Simulation summary

According to r²SCAN+U, a neutral vacancy on the O sublattice (V_O) in Sr₂CrNpO₆ (space group I4/m, No. 87) has a change in total cell magnetization due to one vacancy of 4 μB.
According to DFT (r2SCAN), a neutral vacancy on the Al sublattice (V_Al) in LiAlO₂ (space group P6₃mc, No. 186) has a change in total cell magnetization due to one vacancy of 3 μB.